Ca2RhN2 (I4/mmm)
functional: r2SCAN
resistivity at 300 K: 40 μΩ cm

Pt6AlGe (I-42m)
functional: PBEsol
volume: 15 Å³ per atom

Ni$_4$ZnAl$_3$ (P4/mmm)
functional: HISS
density of states within about 0.2 eV of the Fermi level: 0.273 states/eV per atom

Ti2VSi3 (Amm2), at 8 GPa
functional: r2SCAN
lowest optical phonon at the zone centre (negative if imaginary): 169.9 cm⁻¹